First-principles data

Crystal, Space group, Case, Theory, Remark, Result
4H-SiC, -, "H interstitial complexed with a substitutional vanadium impurity at the Si site, 4H polytype, charge 0, spin 1, on the quasi-cubic site of Si, about Cs symmetry, nucleus: C with 3 Si at 1.84 to 1.85 Å and 1 V at 2.00 Å, 2.0 Å from the atom with the most spin", PBEsol on HSE06 geometries, -, isotropic ¹³C hyperfine coupling constant -9.02 MHz; dipolar ¹³C hyperfine coupling constant T (A∥ = a_iso + 2T) 1.56 MHz; net unpaired spin inside the atomic Voronoi polyhedron 0.013 electrons
C, Fd-3m, "Be on C's site next to Sn on C's site, charge -1, spin 1/2, about C3v symmetry, nucleus: C with 4 C at 1.54 Å, 3.95 Å from the atom with the most spin", r²SCAN on HSE06 geometries, in a test radical the isotropic part was over 25% off the all-electron value, isotropic ¹³C hyperfine coupling constant 17.8 MHz; dipolar ¹³C hyperfine coupling constant T (A∥ = a_iso + 2T) 0.20 MHz